DFT results

Task: estimate the r2SCAN+rVV10 with independent particles and HSE06's gap result for monoclinic Cs2 Ge2 Se5 in C2/c.
Answer: high-frequency dielectric constant ε_∞ in the independent-particle approximation 4.88, polarization anisotropy of the absorption onset 0.07 eV, photovoltaic efficiency limit for an absorber thickness of 500 nm 5.6 % and abs. coeff. (589 nm) 0.00 per μm

Task: estimate the r2SCAN+rVV10 with independent particles and HSE06's gap result for Ca2Ag2Sn2Te5 in P-3m1 (gap: HSE06, wavelength: 589, thickness: 500).
Answer: high-frequency dielectric constant ε_∞ in the independent-particle approximation 13.03

Task: estimate the r2SCAN with independent particles and HSE06's gap result for orthorhombic Br1 O1 Sc1 in Pmmn.
Answer: high-frequency dielectric constant ε_∞ in the independent-particle approximation 3.63, Abbe coefficient 30.3, polarization anisotropy of the absorption onset 0.28 eV and abs. coeff. (589 nm) 0.00 per μm

Q: What does r2SCAN+D4 with independent particles and r2SCAN+D4's gap give for rhombohedral N2 Zn1 Zr1 in R-3m?
A: The high-frequency dielectric constant ε_∞ in the independent-particle approximation is 8.71 and the polarization anisotropy of the absorption onset is 0.25 eV.

Q: What does r2SCAN+rVV10 with independent particles and HSE06's gap give for tetragonal F4 Li1 O2 Tc1 in P-421m?
A: The high-frequency dielectric constant ε_∞ in the independent-particle approximation is 3.68, the Abbe coefficient is 19.7, the polarization anisotropy of the absorption onset is 0.00 eV and the abs. coeff. (589 nm) is 0.00 per μm.

Task: estimate the r2SCAN with independent particles and r2SCAN's gap result for ilmenite-type TiSnO3.
Answer: high-frequency dielectric constant ε_∞ in the independent-particle approximation 5.54 and polarization anisotropy of the absorption onset 0.50 eV

Task: estimate the an independent-particle absorption spectrum (r2SCAN, shifted to HSE06's gap) result for trigonal Ag1 Lu1 Mg1 S3 in P3m1.
Answer: high-frequency dielectric constant ε_∞ in the independent-particle approximation 5.72, zero-frequency birefringence at the independent-particle level 0.069, n(0) (IPA) 2.39, polarization anisotropy of the absorption onset 0.43 eV and theoretical energy of the absorption threshold above the fundamental gap 1.48 eV

Q: What does r2SCAN+rVV10 with independent particles and HSE06's gap give for rhombohedral As1 I1 Te1 in R3m?
A: The high-frequency dielectric constant ε_∞ in the independent-particle approximation is 14.90, the polarization anisotropy of the absorption onset is 0.00 eV and the abs. coeff. (589 nm) is 24.30 per μm.

Task: estimate the an independent-particle absorption spectrum (r2SCAN, shifted to HSE06's gap) result for rhombohedral Ca2 I1 P1 in R-3m.
Answer: high-frequency dielectric constant ε_∞ in the independent-particle approximation 5.42, zero-frequency birefringence at the independent-particle level 0.009, n(0) (IPA) 2.33, polarization anisotropy of the absorption onset 0.12 eV and theoretical energy of the absorption threshold above the fundamental gap 0.32 eV

Task: estimate the r2SCAN+rVV10 with independent particles and HSE06's gap result for monoclinic Br2 Cl2 Te1 in C2/c.
Answer: high-frequency dielectric constant ε_∞ in the independent-particle approximation 4.84, Abbe coefficient 10.9, polarization anisotropy of the absorption onset 0.05 eV and abs. coeff. (589 nm) 0.00 per μm

Task: estimate the r2SCAN+rVV10 with independent particles and HSE06's gap result for Li4Mg2ON2 in R3m.
Answer: high-frequency dielectric constant ε_∞ in the independent-particle approximation 3.92, polarization anisotropy of the absorption onset 1.26 eV, photovoltaic efficiency limit for an absorber thickness of 500 nm 9.4 % and abs. coeff. (589 nm) 0.00 per μm

Task: estimate the r2SCAN with independent particles and HSE06's gap result for triclinic Ca3 Mg1 N4 Ti1 in P-1.
Answer: high-frequency dielectric constant ε_∞ in the independent-particle approximation 5.54, Abbe coefficient 11.6, polarization anisotropy of the absorption onset 0.12 eV, photovoltaic efficiency limit for an absorber thickness of 500 nm 2.6 % and abs. coeff. (589 nm) 0.00 per μm

Task: estimate the r2SCAN+rVV10 with independent particles and HSE06's gap result for tetragonal Ba2 Cu1 Na1 O4 in I4/mmm.
Answer: high-frequency dielectric constant ε_∞ in the independent-particle approximation 4.12, polarization anisotropy of the absorption onset 0.22 eV, photovoltaic efficiency limit for an absorber thickness of 500 nm 5.7 % and abs. coeff. (589 nm) 0.00 per μm

Q: What does r2SCAN with independent particles and r2SCAN's gap give for MgGeP2 in I-42d?
A: The high-frequency dielectric constant ε_∞ in the independent-particle approximation is 8.86 and the polarization anisotropy of the absorption onset is 0.16 eV.

Task: estimate the r2SCAN+rVV10 with independent particles and r2SCAN+rVV10's gap result for orthorhombic Ag1 Na2 Sb1 in Cmcm.
Answer: high-frequency dielectric constant ε_∞ in the independent-particle approximation 11.36 and polarization anisotropy of the absorption onset 0.52 eV

Q: What does r2SCAN with independent particles and HSE06's gap give for trigonal N3 Rb1 Ti2 in P-3m1 (gap: HSE06, wavelength: 589, thickness: 500)?
A: The high-frequency dielectric constant ε_∞ in the independent-particle approximation is 8.78.

Q: What does an independent-particle absorption spectrum (r2SCAN, shifted to HSE06's gap) give for tetragonal Ca4 Cd1 O5 in P4/nmm?
A: The high-frequency dielectric constant ε_∞ in the independent-particle approximation is 3.66, the zero-frequency birefringence at the independent-particle level is 0.002, the n(0) (IPA) is 1.91, the Abbe coefficient is 25.9, the polarization anisotropy of the absorption onset is 0.16 eV and the theoretical energy of the absorption threshold above the fundamental gap is 0.56 eV.

Q: What does an independent-particle absorption spectrum (r2SCAN, shifted to HSE06's gap) give for rhombohedral Au3 Rb3 Sb2 in R-3m?
A: The high-frequency dielectric constant ε_∞ in the independent-particle approximation is 8.36, the polarization anisotropy of the absorption onset is 0.14 eV and the theoretical energy of the absorption threshold above the fundamental gap is 0.46 eV.

Task: estimate the r2SCAN+D4 with independent particles and r2SCAN+D4's gap result for tetragonal Br4 O1 W1 in I4.
Answer: high-frequency dielectric constant ε_∞ in the independent-particle approximation 7.57 and polarization anisotropy of the absorption onset 0.36 eV

Task: estimate the r2SCAN+rVV10 with independent particles and HSE06's gap result for AgBaTeF in P4/nmm.
Answer: high-frequency dielectric constant ε_∞ in the independent-particle approximation 6.00, polarization anisotropy of the absorption onset 0.85 eV, photovoltaic efficiency limit for an absorber thickness of 500 nm 10.6 % and abs. coeff. (589 nm) 0.00 per μm

Q: What does r2SCAN+rVV10 with independent particles and HSE06's gap give for rhombohedral Cs4 Se1 Te3 Zr1 in R3c?
A: The high-frequency dielectric constant ε_∞ in the independent-particle approximation is 4.52, the Abbe coefficient is 7.8, the polarization anisotropy of the absorption onset is 0.02 eV, the photovoltaic efficiency limit for an absorber thickness of 500 nm is 2.8 % and the abs. coeff. (589 nm) is 0.00 per μm.

Q: What does r2SCAN+rVV10 with independent particles and HSE06's gap give for tetragonal Cs1 N2 Ta1 in I-42d?
A: The high-frequency dielectric constant ε_∞ in the independent-particle approximation is 5.40, the Abbe coefficient is 10.7, the polarization anisotropy of the absorption onset is 0.13 eV and the abs. coeff. (589 nm) is 0.00 per μm.

Q: What does an independent-particle absorption spectrum (r2SCAN, shifted to HSE06's gap) give for tetragonal Ca2 N2 Zn1 in I4/mmm?
A: The high-frequency dielectric constant ε_∞ in the independent-particle approximation is 5.63, the polarization anisotropy of the absorption onset is 0.04 eV and the theoretical energy of the absorption threshold above the fundamental gap is 0.96 eV.

Q: What does r2SCAN with independent particles and r2SCAN's gap give for LiPaF6 in Fm-3m (gap: own, wavelength: 589, thickness: 500)?
A: The high-frequency dielectric constant ε_∞ in the independent-particle approximation is 2.23.

Task: estimate the r2SCAN with independent particles and HSE06's gap result for RbBe2F5 in C2 (gap: HSE06, wavelength: 589, thickness: 500).
Answer: high-frequency dielectric constant ε_∞ in the independent-particle approximation 1.78

Q: What does r2SCAN+rVV10 with independent particles and HSE06's gap give for Mo3Se2S4 in P-62m?
A: The high-frequency dielectric constant ε_∞ in the independent-particle approximation is 10.75, the polarization anisotropy of the absorption onset is 0.75 eV, the photovoltaic efficiency limit for an absorber thickness of 500 nm is 16.4 % and the abs. coeff. (589 nm) is 0.11 per μm.

Q: What does r2SCAN+D4 with independent particles and r2SCAN+D4's gap give for SbSI in P3m1 (gap: own, wavelength: 589, thickness: 500)?
A: The high-frequency dielectric constant ε_∞ in the independent-particle approximation is 11.30.
Experiment gives SbSI (phase not stated) an electronic permittivity of 10 (along c, 295 K).

Q: What does r2SCAN+rVV10 with independent particles and HSE06's gap give for orthorhombic Cu1 K1 S3 Zr1 in Cmcm?
A: The high-frequency dielectric constant ε_∞ in the independent-particle approximation is 7.06, the polarization anisotropy of the absorption onset is 0.76 eV, the photovoltaic efficiency limit for an absorber thickness of 500 nm is 28.5 % and the abs. coeff. (589 nm) is 2.93 per μm.

Task: estimate the r2SCAN with independent particles and HSE06's gap result for tetragonal F4 N1 Sn1 Ta1 in P4.
Answer: high-frequency dielectric constant ε_∞ in the independent-particle approximation 3.61, Abbe coefficient 19.0, polarization anisotropy of the absorption onset 0.51 eV, photovoltaic efficiency limit for an absorber thickness of 500 nm 1.4 % and abs. coeff. (589 nm) 0.00 per μm

Task: estimate the r2SCAN+rVV10 with independent particles and HSE06's gap result for ThTiBr8 in I-4.
Answer: high-frequency dielectric constant ε_∞ in the independent-particle approximation 4.28, polarization anisotropy of the absorption onset 0.01 eV, photovoltaic efficiency limit for an absorber thickness of 500 nm 10.0 % and abs. coeff. (589 nm) 0.00 per μm

Q: What does r2SCAN with independent particles and HSE06's gap give for KCuThTeS2 in Cmcm (gap: HSE06, wavelength: 589, thickness: 500)?
A: The high-frequency dielectric constant ε_∞ in the independent-particle approximation is 5.68.

Q: What does r2SCAN+rVV10 with independent particles and HSE06's gap give for LiCaTeI in P4/mmm?
A: The high-frequency dielectric constant ε_∞ in the independent-particle approximation is 4.90, the Abbe coefficient is 12.7, the polarization anisotropy of the absorption onset is 1.39 eV, the photovoltaic efficiency limit for an absorber thickness of 500 nm is 4.4 % and the abs. coeff. (589 nm) is 0.00 per μm.